DFT results

Compound	Symmetry	System	expt.	Theory	Remark	Computed E_g [eV]
Sn₂Zn₅S₇	R3m	-	-	HSE06	-	0.3
NaN₃	C2/m	-	-	HSE06	-	5.2
BaCdAsF	P4/nmm	under uniaxial strain of +1.5% in the [001] direction, other dimensions fixed	-	GW (G0W0@HSE06)	-	2.0
KLiTlP	R3m	-	-	CAM-B3LYP	-	3.5
C₂H₄N₂S₂	P2₁/c	2 GPa	-	DD-r²SCANH	-	4.0
AuRhGeS₄	Imma	-	-	GLLB-SC	-	1.0
C₈H₁₄O₄	P1	-1% biaxial strain parallel to (010)	-	LDA	doubtful: the cell may not be fully relaxed	5.0
Sr₂In₆Ga	P3̄m1	-	-	WC	-	0.0
CaPb₃	Pm3̄m	-3% biaxial strain parallel to (001)	unstrained CaPb3 (L1_2, Pm-3m): band gap 0 eV (a metal, no gap)	LDA	-	0.0
C₁₂H₁₄Ru	P2₁2₁2₁	-	-	rev-vdW-DF2	-	3.0
C₄H₆AuF₆N₂P	Pa3̄	uniaxial strain ε = -2% along [110]	-	HISS+SOC	doubtful: the cells may differ in a second way, such as a distortion that only some of them made, so their differences needn't come from the stated change	6.0
W₂CoIrSi₂	R3̄m	-	-	HSE03	-	0.0
TiRu₄Ge₃	Pmmm	-	-	v2-sregTM	-	0.0
BaMnAs	P4/nmm	4.5 GPa	-	PBEsol	-	0.0
MgMn₃SeSTe₂	Cm	-	-	evGW@r²SCAN	-	2.3
CoRuFe₁₆	C2/m	-	-	HSE06	-	0.0